DFT results

- HF/Ge(100) at a coverage of 0.8 HF per nm², starting from the clean p(2×2) buckled-dimer surface, reaction HF(g) → HF(surface, split or whole), 1.28 nm² supercell: HSE06//r2SCAN+rVV10 (remark: r2SCAN+rVV10 missed its lab check on metals) average reaction energy from zero to this coverage -1.44 eV
- wurtzite ZnO(10-10) with 17.9 H/nm² adsorbed on the bare surface, reaction H(g) → H(surface), 1.34 nm² supercell: HSE06//r2SCAN+rVV10 (remark: not checked against measurements; a rebuilt layer, which a real surface needn't reach) average reaction energy from zero to this coverage -2.45 eV
- HBr-adsorbed anatase TiO<sub>2</sub>(101) (2.6 HBr/nm², initially bare), reaction HBr(g) → HBr(surface, split or whole), 1.16 nm² supercell: HSE06//r2SCAN+rVV10 (remark: not checked against measurements) average reaction energy from zero to this coverage -0.97 eV, coverage-averaged reaction energy, 1.7 nm⁻² → this coverage -0.97 eV
- initially clean a-InGaZnO<sub>4</sub> with substitutional S_O at an areal density of 3.4 nm⁻², reaction O(surface) + H2S(g) → S(surface) + H2O(g), 1.16 nm² supercell: HSE06//r2SCAN+rVV10 (remark: not checked against measurements; one patch of a glass that a learned potential made) average reaction energy from zero to this coverage -1.26 eV, coverage-averaged reaction energy, 1.7 nm⁻² → this coverage -1.08 eV
- (111) surface of cubic bixbyite In<sub>2</sub>O<sub>3</sub>, initially clean, following adsorption of 6.8 HF nm⁻², reaction HF(g) → HF(surface, split or whole), 1.78 nm² supercell: HSE06//r2SCAN+rVV10 (remark: not checked against measurements; a rebuilt layer, which a real surface needn't reach) average reaction energy from zero to this coverage -1.26 eV, coverage-averaged reaction energy, 5.1 nm⁻² → this coverage -1.17 eV
- initially clean diamond(100)-(2×1) with symmetric dimers after adsorption of 4.0 H atoms per nm², reaction 1/2 H2(g) → H(surface), 1.01 nm² supercell: RPBE//r2SCAN+rVV10 (remark: r2SCAN+rVV10 missed its lab check on metals; r2SCAN+rVV10's magnetism here may be an artefact) average reaction energy from zero to this coverage -1.87 eV, coverage-averaged reaction energy, 2.0 nm⁻² → this coverage -1.87 eV
- AlN(0001) (initially 0.75 ML NH<sub>2</sub> + 0.25 ML NH<sub>3</sub> filling the Al top sites) with 1.0 Br atoms per nm² in place of NH<sub>2</sub>, reaction NH2(surface) + HBr(g) → Br(surface) + NH3(g), 1.00 nm² supercell: r2SCAN+rVV10 (remark: not checked against measurements; the polar slab has an unscreened field) average reaction energy from zero to this coverage -0.94 eV
- initially bare Ir(111), after adsorbing 15.7 Cl per nm², reaction HCl(g) → Cl(surface) + 1/2 H2(g), 0.76 nm² cell: rev-vdW-DF2//r2SCAN+rVV10 (remark: r2SCAN+rVV10 missed its lab check; a rebuilt layer, which a real surface needn't reach) average reaction energy from zero to this coverage -0.21 eV
- initially clean Pt(111) after adsorption of 1.2 H atoms per nm², reaction H(g) → H(surface), 0.80 nm² supercell: rev-vdW-DF2//r2SCAN+rVV10 (remark: r2SCAN+rVV10 missed its lab check; r2SCAN+rVV10's magnetism here may be an artefact) average reaction energy from zero to this coverage -2.94 eV
- OH/NH-terminated β-Si<sub>3</sub>N<sub>4</sub>(0001) (6.0/6.0 per nm²) after swapping 4.0 OH per nm² for Cl, reaction OH(surface) + 1/2 Cl2(g) → Cl(surface) + 1/2 O2(g) + 1/2 H2(g), 1.50 nm² supercell: r2SCAN+rVV10 (remark: not checked against measurements; the starting surface has a lower form) average reaction energy from zero to this coverage 1.78 eV
- initially clean Si(100)-p(2×2) with buckled dimers after adsorption of 3.4 Br atoms per nm², reaction 1/2 Br2(g) → Br(surface), 1.18 nm² supercell: RPBE//r2SCAN+rVV10 (remark: r2SCAN+rVV10 missed its lab check on metals) average reaction energy from zero to this coverage -1.99 eV, coverage-averaged reaction energy, 1.7 nm⁻² → this coverage -1.97 eV
- hydroxylated rutile SnO2(110), with 4.7 terminal OH and 4.7 bridging OH per nm², after replacing 4.7 OH per nm² by F, reaction OH(surface) + 1/2 F2(g) → F(surface) + 1/2 O2(g) + 1/2 H2(g), 1.29 nm² supercell: HSE06//r2SCAN+rVV10 (remark: not checked against measurements; sensitive to the slab's thickness) average reaction energy from zero to this coverage -0.54 eV
- initially clean Cu(110) after adsorption of 2.8 I atoms per nm², reaction HI(g) → I(surface) + 1/2 H2(g), 0.72 nm² supercell: rev-vdW-DF2//r2SCAN+rVV10 (remark: r2SCAN+rVV10 missed its lab check) average reaction energy from zero to this coverage -1.96 eV
- initially bare m-ZrO<sub>2</sub>(-111) after adsorption of 1.5 HF/nm², reaction HF(g) → HF(surface, split or whole), 1.33 nm² supercell: HSE06//r2SCAN+rVV10 (remark: not checked against measurements) average reaction energy from zero to this coverage -1.75 eV, coverage-averaged reaction energy, 0.8 nm⁻² → this coverage -1.73 eV
- initially clean Ru(0001) after adsorption of 15.9 H atoms per nm², reaction H(g) → H(surface), 0.76 nm² supercell: RPBE//r2SCAN+rVV10 (remark: r2SCAN+rVV10 missed its lab check) average reaction energy from zero to this coverage -2.69 eV
- initially clean Mo(100) after adsorption of 7.6 N atoms per nm², reaction 1/2 N2(g) → N(surface), 0.79 nm² supercell: RPBE//r2SCAN+rVV10 (remark: r2SCAN+rVV10 missed its lab check; r2SCAN+rVV10's magnetism here may be an artefact) average reaction energy from zero to this coverage -1.62 eV, coverage-averaged reaction energy, 5.1 nm⁻² → this coverage -0.60 eV
- monolayer MoS<sub>2</sub> with 11.5 S per nm² replaced by Cl, reaction S(surface) + HCl(g) + 1/2 H2(g) → Cl(surface) + H2S(g), 1.40 nm² supercell: r2SCAN+rVV10 (remark: not checked against measurements) average reaction energy from zero to this coverage 1.04 eV, coverage-averaged reaction energy, 8.6 nm⁻² → this coverage 0.61 eV
- pristine m-HfO<sub>2</sub>(-111) after substitution of S for 5.3 O/nm², reaction O(surface) + 1/2 S2(g) → S(surface) + 1/2 O2(g), 1.31 nm² supercell: HSE06//r2SCAN+rVV10 (remark: not checked against measurements) average reaction energy from zero to this coverage 1.78 eV
- rearranged form of amorphous SiO2 with free OH, after adsorbing 2.8 HF per nm², reaction HF(g) → HF(surface, split or whole), 1.45 nm² cell: HSE06//r2SCAN+rVV10 (remark: not checked against measurements; a rebuilt layer, which a real surface needn't reach; its edge-sharing tetrahedra may be unusually reactive; one patch of a glass that a learned potential made) average reaction energy from zero to this coverage -1.57 eV, coverage-averaged reaction energy, 1.4 nm⁻² → this coverage -1.24 eV
- hydroxylated α-Al2O3(0001), with 15.3 bridging OH per nm², after replacing 10.2 OH per nm² by Cl, reaction OH(surface) + HCl(g) → Cl(surface) + H2O(g), 1.37 nm² cell: (RPA+rSE)@PBEsol//r2SCAN+rVV10 (remark: not checked against measurements; a rebuilt layer, which a real surface needn't reach) average reaction energy from zero to this coverage 0.49 eV
- previously adsorbate-free (100) face of MgO loaded with 8.5 HBr per square nanometer, reaction HBr(g) → HBr(surface, split or whole), 1.41 nm² supercell: RPBE//r2SCAN+rVV10 (remark: not checked against measurements; a rebuilt layer, which a real surface needn't reach) average reaction energy from zero to this coverage -0.83 eV, coverage-averaged reaction energy, 5.7 nm⁻² → this coverage -1.05 eV
- initially clean Pd(111) after adsorption of 5.1 H atoms per nm², reaction 1/2 H2(g) → H(surface), 0.79 nm² supercell: RPBE//r2SCAN+rVV10 (remark: r2SCAN+rVV10 missed its lab check; its electronic state is in doubt; r2SCAN+rVV10's magnetism here may be an artefact) average reaction energy from zero to this coverage -0.37 eV, coverage-averaged reaction energy, 3.8 nm⁻² → this coverage -0.39 eV
- originally bare TiN(100) in which 5.6 N per nm² were replaced by 3 Cl apiece, reaction N(surface) + 3/2 Cl2(g) → 3 Cl(surface) + 1/2 N2(g), 0.71 nm² supercell: RPBE//r2SCAN+rVV10 (remark: not checked against measurements; a rebuilt layer, which a real surface needn't reach) average reaction energy from zero to this coverage -2.99 eV
- 4H-SiC(0001) surface with one OH on every topmost Si atom, after substitution of F for 6.1 OH per nm², reaction OH(surface) + HF(g) → F(surface) + H2O(g), 0.98 nm² supercell: RPBE//r2SCAN+rVV10 (remark: r2SCAN+rVV10 missed its lab check on metals; on the hexagonally stacked one of this polytype's two terraces; the starting surface has a lower form) average reaction energy from zero to this coverage -0.35 eV, coverage-averaged reaction energy, 3.1 nm⁻² → this coverage -0.35 eV